Calculated properties

At the DD-PBE0 on HSE06 geometries level, Mg on Hf's site next to Mg on Hf's site in HfO2 (Pca21) (charge -1, spin 1/2, about C1 symmetry, nucleus: Mg with 7 O at 1.95 to 2.35 Å, part of the defect, 2.06 Å from the atom with the most spin) (remark: this charge is never the stable one; the electron may be partly the host's own; the sign means little, as η is near 1) shows a ²⁵Mg NQCC of 5.84 MHz.
According to DD-PBE0 on HSE06 geometries, Mg_Si-Si_C in 4H-SiC (P6₃mc, No. 186) (4H polytype, charge +1, spin 1/2, on the hexagonal site of Si and the quasi-cubic site of C, about Cs symmetry, nucleus: Mg with 6 C at 1.97 to 2.59 Å and 5 Si at 2.32 to 2.54 Å, part of the defect, 2.46 Å from the atom with the most spin) (remark: this charge is never the stable one) has a ²⁵Mg NQCC of -10.1 MHz and a spin-up minus spin-down electron count in the atom's Voronoi cell of 0.004 electrons.